Calculated properties

compound & symmetry & case & method & remark & result \\
\hline
trigonal Cu2Al3 & P-3m1, No. 164 & unsupported (0001) film with a thickness of 2.99 nm, made, [11-20] transport at 300 K, 30 atomic layers, two Al-terminated surfaces with an as-cut outer Al–Cu interlayer distance of 0.95 Å & RPBE on rescaled r²SCAN geometries & not checked against measurements; run without spin, though it may be magnetic & ballistic conductance per width (Fermi level shifted by -0.2 eV) 21.7 G₀/nm; ballistic conductance per width (Fermi level shifted by -0.1 eV) 22.6 G₀/nm; ballistic conductance per width (Fermi level shifted by +0.1 eV) 22.4 G₀/nm; ballistic conductance per width (Fermi level shifted by +0.2 eV) 20.7 G₀/nm \\
4H-SiC & P63mc & Zn on Si's site, on the hexagonal site of Si, net spin 3 μB at charge +1 and 2 μB at charge 0 & HSE06 & the spin is unsure; such values missed their lab check & emission width at 0 K (electron capture at charge +1) 0.36 eV \\
hexagonal NbB2 & P6/mmm, No. 191 & vacancy-assisted Fe migration, Nb-site substitutional–vacancy pair, vacancy also on the Nb site & PBEsol on r²SCAN geometries & - & magnetic moment of Fe (at the transition state) 0 μB \\
a shorted capacitor of polar (Pca21) Hf0.5Zr0.5O2 (001) between O-ended RuO2(100) electrodes & - & 8 cation planes thick, ordered alloy, rutile RuO2 strained to fit the film, abrupt single-domain model, polarization counted from cubic fluorite, with 1/2 O added for each outermost cation at its top interface, polarized toward the top interface & TASK on r²SCAN+rVV10 geometries & not checked against measurements & out-of-plane electric field in the film (negative if it opposes the polarization) 2.8 MV/cm \\
clean Cu(100) surface & - & intact adsorbed Ru(EtCp)2, surface concentration Γ = 0.99 nm⁻² & r²SCAN on r²SCAN+rVV10 geometries & partly dissociated, with a bond stretched by over 18% & work function with the adsorbate 3.25 eV \\
interstitially incorporated H2 molecule in amorphous-phase In2O3 & - & mean of void-adjacent sites & HSE06 + transition-state theory with r²SCAN prefactors & a learned potential made the glass; not checked against measurements & log10 of the lowest-barrier hop's rate per second (charge 0, H2 moves to another place, at 100 °C) 2.9; log10 of the lowest-barrier hop's rate per second (charge 0, H2 moves to another place, at 250 °C) 5.6; log10 of the lowest-barrier hop's rate per second (charge 0, H2 moves to another place, at 400 °C) 7.1 \\
reaction RuCp2* → Ru(Cp)* + (Cp)* on Ru(0001) precovered with 3.8 CO per nm² & - & supercell area of 1.59 nm² & rev-vdW-DF2 & this method missed its lab check on clean surfaces' barriers; any barrier to entering the layer is left out; the saddle is mainly another motion than the bond's breaking & energy of the transition state relative to the gas-phase reactant -0.12 eV \\
α-cristobalite SiO2(101) with 4.9 single silanols per nm² & - & surface O atom (bonded to Si, and to V of the adsorbate; 0.3 Å below the adsorbate-free surface's top heavy atom) beside the adsorbed product of the step O-V(NMe2)3* + H2O → O-V(NMe2)2(OH)* + HNMe2 (earlier: V(NMe2)4 binds at O-H and loses NMe2 as HNMe2), coverage 0.61 per nm² & HSE06 ΔSCF on r²SCAN+rVV10 geometries & its lab check passed, but had no case like this; the product may have lower forms & core-level O 1s binding energy (from the vacuum level of the adsorbate-free surface, calibrated to one measured line) 536.66 eV; core-level O 1s binding-energy shift (relative to the substrate's own line) -1.29 eV \\
clean GaN(10-10) & - & etch step CCl4(g) → CCl3 (on 2 Ga) + Cl (on 1 Ga), where the CCl3 is held only through its Cl, with no bond from its C to the surface (CCl4 breaking its C-Cl bond), cell area 0.99 nm² & rev-vdW-DF2//r²SCAN+rVV10 & not checked against measurements & adsorption energy before reaction (negative if bound) -0.72 eV \\
Si dangling bond (backed by two N and one O) with added S near the interface of SiO2 on Si3N4 & - & 0.7 Å deep in a-Si3N4, measured from interface 2 & HSE06 & one site in one model & net spin moment (charge state 0) 1 μB; length of the S atom's shortest bond, to Si (charge state 0) 2.086 Å; intrinsic atomic orbital (IAO) charge of the S atom (charge state 0) -0.19 e; largest Hirshfeld spin of one atom, on S (charge state 0) 0.77 μB \\
rupture of the silicon–oxygen bond of the low-k organosilicate model compound Si(CH3)(OH)2-OSiH3 by the F⁻ anion in an aqueous medium & - & no additional explicit waters, 1 M etchant, associative pathway & DLPNO-CCSD(T)/CBS//B3LYP-D4 plus ωB97M-V/SMD solvation & this method missed its lab check; the change with temperature is unreliable; with so few waters the barrier may be far off & log10 of the Eyring rate per bond in s⁻¹ (80 °C, 1 mol/L of etchant) 8.1 \\
Si nitride Si-N scission by HF (Si(NH2)2(OH)-NHSiH3 cluster, aqueous phase) & - & 2 additional explicit water molecules, 1 M etchant, associative mechanism & ωB97M-V/SMD//B3LYP-D4 & this method missed its lab check & Gibbs energy of the reactant complex relative to the separated reactants (25 °C) -1.5 kJ/mol; Gibbs energy of the first transition state relative to the separated reactants (Si-O forms, 25 °C) 15.7 kJ/mol; Gibbs energy of the first intermediate relative to the separated reactants (adduct, 25 °C) -0.8 kJ/mol; Gibbs energy of the second intermediate relative to the separated reactants (adduct, 25 °C) -8.5 kJ/mol; Gibbs energy of the third intermediate relative to the separated reactants (adduct, 25 °C) -35.0 kJ/mol; Gibbs energy of the fourth transition state relative to the separated reactants (Si-F forms, 25 °C) 2.1 kJ/mol \\
cubic Y2O3 & Ia-3 & Si on Y's site next to a vacancy of O, charge +1, on the Y site with 6 O at 2.25 to 2.33 Å & r2SCAN & - & Bader charge of Y (one atom 3.1 Å from the defect's centre) 2.12 e; Bader charge of O (mean over 2 atoms 3.4 Å from the defect's centre) -1.48 e; Bader charge of O (one atom 3.5 Å from the defect's centre) -1.48 e; Bader charge of Y (one atom 3.7 Å from the defect's centre) 2.21 e; Bader charge of Y (mean over 2 atoms 3.9 Å from the defect's centre) 2.21 e; Bader charge of O (one atom 3.9 Å from the defect's centre) -1.46 e \\
wurtzite AlN & - & Be–H defect pair (Be(Al)–H(i)), ground-state structure at each charge state q & DD-r²SCAN & the pair may not be bound; not checked against measurements & transition level above valence band (0/-2) 4.94 eV; pressure coefficient of the transition level's height above the valence band (0/-2) 3 meV/GPa; pressure coefficient of the transition level's depth below the conduction band (0/-2) 41 meV/GPa \\
S-doped GaSb (F-43m, 6.25% of Sb sites substituted, 1.1×10²¹ cm⁻³) & - & neutral dopants in a periodic supercell, lattice constants fixed at the undoped r2SCAN+rVV10 values, without SOC & r2SCAN & not checked against measurements & shift on doping of the lowest level into which the conduction band edge splits -0.474 eV; spectral weight of the lowest level into which the conduction band edge splits 80 %; shift on doping of the second-lowest level into which the conduction band edge splits 0.832 eV; spectral weight of the second-lowest level into which the conduction band edge splits 12 % \\
gas-phase conversion of SiClF(CH3)2 to SiClF2CH3 via protonolysis by HF with release of CH4 & - & - & transition-state theory with Eckart tunneling on PBE0-D3(BJ)//ωB97X-D3(BJ) & the same calculation in ωB97M-V missed its lab check on rates & log10 of the rate constant in cm³ molecule⁻¹ s⁻¹ (100 °C, high-pressure limit) -32.5; log10 of the rate constant in cm³ molecule⁻¹ s⁻¹ (200 °C, high-pressure limit) -28.6; log10 of the rate constant in cm³ molecule⁻¹ s⁻¹ (300 °C, high-pressure limit) -25.9; log10 of the rate constant in cm³ molecule⁻¹ s⁻¹ (400 °C, high-pressure limit) -24.0 \\
α-Al2O3 & R-3c & Si on Al's site, net spin 1 μB at charge 0 and 0 μB at charge -1, in a metastable form at charge 0 & HSE06 & it has rearranged away from the named sites; one charge is never the lowest (negative U); such values missed their lab check & emission width at 0 K (hole capture at charge -1) 0.86 eV \\
m-ZrO2 & - & Al–F defect pair (Al(Zr)–F(i)), charge -1, spin 1/2, about C1 symmetry, nucleus: Zr with 8 O at 2.05 to 2.36 Å, 2.23 Å from the atom with the most spin & r²SCAN on HSE06 geometries & this charge is never the stable one; the isotropic part is numerically unsure by about 3 MHz; the isotropic part lacks core polarization; in a test radical the isotropic part was over 25% off the all-electron value & isotropic ⁹¹Zr hyperfine coupling a 12.2 MHz \\
hexagonal Ti2AlC & P63/mmc, No. 194 & vacancy-assisted Li migration, Al-site substitutional–vacancy pair, vacancy also on the Al site & r2SCAN & this method missed its lab check; a structure wasn't relaxed in its final electronic state & activation energy of diffusion at a fixed vacancy concentration 0.80 eV \\
polar orthorhombic (Pca21) HfO2 with uncompensated vacancies on 3.12% of the O sites & - & clamped to the polar phase's (001) plane at +2% biaxial strain, in its own lowest orientation, Hf32O62 cell & HSE06 on r²SCAN+rVV10 geometries & not checked against measurements & highest filled level relative to the polar Pca21 film's (aligned at the anions) -0.04 eV; lowest empty level relative to the polar Pca21 film's (aligned at the anions) -0.03 eV \\
rock-salt PbSe & - & Ru at an interstitial site (Ru(i)) & r²SCAN+rVV10 & this charge state isn't settled & Bader charge of the Ru atom (defect charge +3) 0.34 e; Bader charge of the Ru atom (defect charge +2) 0.27 e; Bader charge of the Ru atom (defect charge +1) 0.21 e \\
Cl loss from MoCl5* to give MoCl4* and Cl* on the Si-terminated (110) facet of Mo3Si already carrying 17.7 Mo adatoms per nm² & - & supercell area of 1.35 nm² & rev-vdW-DF2 & this method missed its lab check on clean surfaces' barriers; a reactant or product has no intact minimum; further bonds break past the saddle & energy of the transition state relative to the gas-phase reactant -8.06 eV \\
BaF2 & Fm-3m & fluorite-type structure, in shear on (111) along [11-2], other stresses relaxed & r2SCAN & - & stiffness of the softest long-wavelength acoustic wave (at 21% shear strain) 12.7 GPa; stiffness of the softest long-wavelength acoustic wave (at 24.5% shear strain) 8.8 GPa \\
conversion of Ni(CH3CH(CH2)NCHCHNCH(CH3)CH3) to Ni plus CH3CH(CH2)NCHCHNCH(CH3)CH3 (all adsorbed) on a NiAl(100) slab terminated by Al atoms & - & - & rev-vdW-DF2 & this method missed its lab check & activation barrier from the adsorbed reactant 1.04 eV \\